Computed values

| formula | symmetry | method | result | experiment |
|---|---|---|---|---|
| In2S3 | R-3, No. 148 | hybrid DFT (HSE06) | calculated E_gap 1.41 eV | In2S3 (β, I41/amd): band gap 2.0 eV |
| La4SbP3 | Pmmm, No. 47 | r2SCAN+rVV10 | Sb-site Vzz -2.72 ×10²¹ V/m²; (Vxx − Vyy)/Vzz at the Sb site 0.82; magnitude of CQ(Sb) 35.7 MHz; highest-frequency Sb NQR line 9.74 MHz | - |
| Ti5Sn3As | P63/mcm | DFT (r2SCAN) | CIE 1976 lightness 73; CIELAB a* (+ red, − green) 1; CIELAB b* 1; C* 2 | - |
| Pu2AcK3Te6 | C2/m, No. 12 | r2SCAN+rVV10 | Ac-site Vzz 7.36 ×10²¹ V/m²; (Vxx − Vyy)/Vzz at the Ac site 0.04 | - |
| monoclinic WO2 | P2_1/c, No. 14 | r2SCAN+U shifted to the HSE06 gap | 589 nm index of refraction with vibration direction nearly normal to (001) 2.17; n (E ∥ b, λ = 589 nm) 2.30; refractive index at 589 nm for light polarized at 6° to a 3.45 | - |
| SnZnTi6 | P-6m2, No. 187 | DFT (r2SCAN) | worst-axis ρ0λ 50.0 ×10⁻¹⁶ Ω m²; transport spin polarization Pt 27 % | - |
| RhAuSr2O6 | C2/m, No. 12 | DFT (r2SCAN) | Pugh's ductility index (B/G) 3.59; speed of sound (longitudinal) 4.82 km/s; vt 2.17 km/s; average elastic wave velocity vm 2.45 km/s; Debye characteristic temperature 304 K; theoretical minimum κL 0.89 W/m-K | - |
| CoIr2Pd | R-3m | DFT (r2SCAN) | average Bader charge of Co 0.47 e; average Bader charge of Ir -0.25 e; average Bader charge of Pd 0.03 e | - |
| PtPd3Zr4 | Pm, No. 6 | DFT (r2SCAN) | worst-axis ρ0λ 23.8 ×10⁻¹⁶ Ω m² | - |
| Ga5Cu2La | Immm, No. 71 | DFT (r2SCAN) | average Bader charge of La 1.49 e; average Bader charge of Cu -0.48 e; average Bader charge of Ga -0.11 e | - |
| PdTa3 | Cmmm, No. 65 | DFT (r2SCAN) | formation energy per atom -0.16 eV atom⁻¹ | - |
| Au2InGa2 | P21/m | DFT (r2SCAN) | calculated E_gap 0.00 eV | - |